Computed values

HfZr₂VN₄ (hafnium zirconium vanadium nitride) (space group C2, monoclinic), FM spin arrangement; HSE; net spin moment 0.28 μB per atom
C38-type AlMnGe; PBEsol+SOC; net spin moment 0.59 μB per atom; vs experiment: saturation moment per atom 0.567 μB (Cu2Sb type)